Simulation summary

optB88-vdW predicts that tetragonal barium cuprate (space group #123) has an average DOS within approximately ±0.4 eV of the Fermi level of 0.371 states/eV per atom.
r²SCAN gives a neutral silicon vacancy defect (Vac(Si)) (9-fold site) in trigonal TaReSi (space group #157) (27-atom supercell) an average DOS within approximately ±0.4 eV of the Fermi level of 0.397 states/eV per atom.
PET-OMat-S (machine-learned potential) predicts that Nb6SnGeC2 (space group Amm2) has a bulk modulus K of 179 GPa.
GGA-PBEsol predicts that Ta substituting for Nb (site 3 of 4) in Nb4IrPd3Si4 (space group Pm) (1 in 8) has a ΔE_sub of 0.21 eV.
GGA-PBEsol gives the orthorhombic Sr2IrO3(1 0 0) surface (space group #71) (3.6 Å thick layer) an average DOS within approximately ±0.2 eV of the Fermi level of 0.463 states/eV per atom.
HSE predicts that tetragonal CrIr2Rh (space group #139) has a magnetic moment per atom of 0.56 μ_B/atom.
mBEEF gives monoclinic SrRuSi2 (space group #11) (remark: doubtful: it includes the strain energy of another functional's geometry) a formation energy per atom of -0.51 eV per atom.
optB86b-vdW predicts that a neutral magnesium vacancy defect (Vac(Mg)) in orthorhombic MgY2O4 (space group #74) (28-atom supercell) (remark: doubtful: the cell, or its vacuum, may be too small for this result) has a calculated maximum gap around the Fermi energy of 3.180 eV and a calculated occupied-unoccupied gap of 0.299 eV.